DFT results

According to r2SCAN+rVV10, the reaction O-H* + MoCl5 → O-MoCl4* + HCl at a full inhibitor layer of methanesulfonic acid (bound by MeSO3H + OH* → CH3SO3* + H2O; 3.4 per nm²) on amorphous SiO2 with 4.1 OH per nm² (1.45 nm² cell) (remark: one patch of a glass that a learned potential made; the slab has a lower form) has a net Bader charge of the reacting O atom at the TS of -1.42 e, a net Bader charge of the reacting H atom at the TS of 0.48 e, a net Bader charge of the reacting Mo atom at the TS of 2.16 e and a net Bader charge of the reacting Cl atom at the TS of -0.43 e.

At the r2SCAN+rVV10 level, the reaction RuO4 → RuO3* + O* at a full inhibitor layer of acetylacetone (enol) (bound by Hacac → C5H7O2* + ½ H2; 2.5 per nm²), less one molecule per cell, on bare ruthenium(0001) (1.57 nm² cell) shows a net Bader charge of the reacting O atom at the TS of -0.97 e.

According to r2SCAN+rVV10, the reaction O-H* + HfCp2Me2 → O-Hf(C5H5)2Me* + CH4 (HfCp2Me2 = bis(cyclopentadienyl)dimethylhafnium) at a full inhibitor layer of aniline (bound by aniline + OH* → C6H6N* + H2O; 4.2 per nm²), less one molecule per cell, on amorphous HfO2 with 6.7×10¹⁴ OH/cm² (1.19 nm² cell) (remark: one patch of a glass that a learned potential made) has a net Bader charge of the reacting O atom at the TS of -1.28 e, a net Bader charge of the reacting H atom at the TS of 0.50 e, a net Bader charge of the reacting Hf atom at the TS of 2.23 e and a net Bader charge of the reacting C atom at the TS of -0.41 e.

At the r2SCAN+rVV10 level, the reaction O-H* + Mo(MeCp)(CO)2(NO) → O-Mo(CO)2(NO)* + MeCpH (Mo(MeCp)(CO)2(NO) = dicarbonyl(methylcyclopentadienyl)(nitrosyl)molybdenum) at a full inhibitor layer of acetylacetone (enol) (bound by Hacac + OH* → C5H7O2* + H2O; 3.6 per nm²), less one molecule per cell, on amorphous Al2O3 with 7.2 OH per nm² (1.11 nm² cell) (remark: one patch of a glass that a learned potential made; the slab has a lower form) shows a net Bader charge of the reacting O atom at the TS of -1.35 e, a net Bader charge of the reacting H atom at the TS of 0.39 e, a net Bader charge of the reacting Mo atom at the TS of 1.76 e and a net Bader charge of the reacting C atom at the TS of -0.20 e.

According to r2SCAN+rVV10, the reaction O-H* + O-HfCl3* → (O)2HfCl2* + HCl (later ligand exchange; following O-H* + HfCl4 → O-HfCl3* + HCl; the grafted Hf is bonded to two O and one OH of the surface) on hydroxylated monoclinic ZrO2(-111) surface with a bridging OH density of 4.5 nm⁻² (1.33 nm² cell) (remark: the saddle may be that of another motion) has a net Bader charge of the reacting O atom at the saddle point of -1.34 e, a net Bader charge of the reacting H atom at the saddle point of 0.36 e, a net Bader charge of the reacting Hf atom at the saddle point of 2.52 e and a net Bader charge of the reacting Cl atom at the saddle point of -0.33 e.